Simulation summary

* reaction HCl* → Cl* + H* on Si/Ti-terminated C54-TiSi2(131) (axes a < b < c): harmonic transition-state theory on rev-vdW-DF2 (remark: this method missed its lab check on barriers; probably too high; no saddle, as the path falls straight to the products; a reactant or product has no intact minimum) log10 of the reverse rate constant in s⁻¹ at 300 °C, per site at unit coverages 0.4
* SiHF₂* dissociation to SiHF* + F* over the hexagonal MoSi₂(101̄1) surface with Si termination: harmonic transition-state theory on rev-vdW-DF2 (remark: this method missed its lab check on barriers) log10 of the reverse rate constant in s⁻¹ at 300 °C, per site at unit coverages 10.6
* reaction step from RuOF₄* and AlH₂* to RuOF₃* and AlH₂F* on the Ru(0001) facet: harmonic transition-state theory on rev-vdW-DF2 (remark: this method missed its lab check on barriers; further bonds break past the saddle) log10 of the reverse rate constant in s⁻¹ at 300 °C, per site at unit coverages -7.2
* the reaction Ta(C2H5)(CH3)3Cl* + H* → Ta(CH3)3Cl* + C2H6* on Al-terminated Al3Ta(110): harmonic transition-state theory on optB88-vdW//rev-vdW-DF2 (remark: the same calculation in rev-vdW-DF2 missed its lab check on barriers; only an estimate, as no saddle converged) log10 of the reverse rate constant in s⁻¹ at 300 °C, per site at unit coverages -6.8
* reaction of adsorbed Ti(CH₃CH(CH₂)CH₃)(CH₃)Cl₂ with adsorbed H to give adsorbed Ti(CH₃)Cl₂ and CH₃CH(CH₃)CH₃ on Al-terminated Al₃Ti(110): harmonic transition-state theory on r²SCAN+rVV10//rev-vdW-DF2 (remark: the same calculation in rev-vdW-DF2 missed its lab check on barriers; may include the slab's own magnetism) log10 of the reverse rate constant in s⁻¹ at 300 °C, per site at unit coverages 0.6
* IrSi(011) surface reaction SiH₃OC(CH₃)(CHC(CH₃)(O)) → SiH₂OC(CH₃)(CHC(CH₃)(O)) + H (all species adsorbed, Si termination, axes b < a < c): harmonic transition-state theory on optB88-vdW//rev-vdW-DF2 (remark: the same calculation in rev-vdW-DF2 missed its lab check on barriers; the saddle has no imaginary mode on a rigid slab; it probably has a faster way to split; the saddle is mainly another motion than the bond's breaking) log10 of the reverse rate constant in s⁻¹ at 300 °C, per site at unit coverages -4.4, log10 of the reaction probability per incident gas molecule at 300 °C 0.0
* loss of one Cl atom from adsorbed SiCl(CH₃)₂ to the Mo(110) surface, leaving Si(CH₃)₂* and Cl*: harmonic transition-state theory on rev-vdW-DF2 (remark: this method missed its lab check on barriers; no saddle was found on the path; a reactant or product has no intact minimum) log10 of the reverse rate constant in s⁻¹ at 300 °C, per site at unit coverages 6.2
* the reaction SiHOCH(CH2N(CH3)2)(CH3)* → dmap* + SiH* on Ni/Si-terminated NiSi(111), dmap: 1-dimethylamino-2-propoxide: harmonic transition-state theory on RPBE//rev-vdW-DF2 (remark: the saddle has no imaginary mode on a rigid slab; the barrier may be too low, as DFT didn't follow the whole path) log10 of the reverse rate constant in s⁻¹ at 300 °C, per site at unit coverages 1.5